Simulation summary

crystal & symmetry & system & functional & result \\
\hline
ordered Sn0.5Si0.5O2 & P2 & (010) biaxial strain, ε∥ = +2.4%, ε⊥ = 0 & rigid-ion Morse (force field) & strain energy Es 5.013 meV per atom; direction-averaged in-plane stress σip (positive for tension) 1.948 GPa \\
Zr3Te2S & R32 & +0.8% (0001) biaxial strain & PET-OMat-S (machine-learned potential) & lowest Γ-point phonon frequency excluding acoustic modes (imaginary reported as negative) 106.4 cm^-1 \\